Calculated properties

## Al_Si near the nitrided SiO<sub>2</sub>/4H-SiC(11-20) heterointerface, depth 2.1 Å in 4H-SiC, interface 1
TASK results
remark: one site in one model; shallow levels aren't counted
stable charge state q for all Fermi levels in the 4H-SiC gap: -1 e